Simulation summary

BaPd2SnSb (space group P21/m), (010) surface, 7.0 Å film; r2SCAN; average nearest-neighbor distance ⟨d$_{NN}$⟩: 2.816 Å; vertical distance between the film's topmost and bottommost nuclei: 4.962 Å; shortest interatomic distance d$_{min}$: 2.586 Å
Cu$_{2}$AlTeSe$_{2}$ (110) (space group Cmc2$_{1}$, no. 36), t$_{film}$ = 11.9 Å; r2SCAN; average nearest-neighbor distance ⟨d$_{NN}$⟩: 2.395 Å; vertical distance between the film's topmost and bottommost nuclei: 10.61 Å; shortest interatomic distance d$_{min}$: 2.301 Å
La$_{2}$Pd$_{6}$In (10$\bar{1}$1) (space group P$\bar{3}$m1, no. 164), t$_{film}$ = 11.6 Å; r2SCAN; average nearest-neighbor distance ⟨d$_{NN}$⟩: 2.713 Å; vertical distance between the film's topmost and bottommost nuclei: 10.66 Å; shortest interatomic distance d$_{min}$: 2.589 Å
La$_{2}$Rh$_{2}$Pd (100) (space group P4/mbm, no. 127), t$_{film}$ = 3.7 Å; r2SCAN; average nearest-neighbor distance ⟨d$_{NN}$⟩: 2.607 Å; vertical distance between the film's topmost and bottommost nuclei: 1.963 Å; shortest interatomic distance d$_{min}$: 2.571 Å